DFT results

[the study of doping limits (r²SCAN, against HSE06's band edges)] TeO3 in Fd-3m: p-type Fermi level limit above Ev = 0.82 eV, CBM energy minus n-type Fermi-level pinning energy = -2.99 eV